According to harmonic transition-state theory on RPBE//rev-vdW-DF2, the reaction CH2CO* → CH2* + CO* on Ru(0001) (remark: no saddle, as the path falls straight to the products) has a log10 of the forward rate constant in s⁻¹ (200 °C) of 11.8, a log10 of the forward rate constant in s⁻¹ (300 °C) of 12.1, a log10 of the forward rate constant in s⁻¹ (400 °C) of 12.4, a log10 of the backward rate constant in s⁻¹ (300 °C, per site at unit coverages) of 2.8 and a log10 of the reaction probability per collision from the gas (300 °C) of 0.0.
According to harmonic transition-state theory on RPBE//rev-vdW-DF2, the reaction Rh(CH2CHCHCH2)(Cp)* → Rh(CH2CHCCH2)(Cp)* + H* on Rh(111) has a log10 of the forward rate constant in s⁻¹ (200 °C) of 4.5, a log10 of the forward rate constant in s⁻¹ (300 °C) of 5.9, a log10 of the forward rate constant in s⁻¹ (400 °C) of 6.8, a log10 of the backward rate constant in s⁻¹ (300 °C, per site at unit coverages) of -0.4 and a log10 of the reaction probability per collision from the gas (300 °C) of -6.7.
According to harmonic transition-state theory on rev-vdW-DF2, the reaction H2* + F* → HF* + H* on Mo(110) precovered with 8.0 O per nm² (1.12 nm² of surface per periodic cell) (remark: this method missed its lab check on clean surfaces' barriers) has a log10 of the forward rate constant in s⁻¹ (200 °C, per site at unit coverages) of 1.7, a log10 of the forward rate constant in s⁻¹ (300 °C, per site at unit coverages) of 3.2, a log10 of the forward rate constant in s⁻¹ (400 °C, per site at unit coverages) of 4.2 and a log10 of the backward rate constant in s⁻¹ (300 °C, per site at unit coverages) of 9.5.
At the harmonic transition-state theory on rev-vdW-DF2 level, the Ir(CH2CHCH2)(CO)* fragmentation step giving Ir(CH2CHCH2)* + CO* on an Ir(111) slab (remark: this method missed its lab check on barriers) shows a log10 of the forward rate constant in s⁻¹ (200 °C) of 10.5, a log10 of the forward rate constant in s⁻¹ (300 °C) of 10.9, a log10 of the forward rate constant in s⁻¹ (400 °C) of 11.2 and a log10 of the backward rate constant in s⁻¹ (300 °C, per site at unit coverages) of 8.8.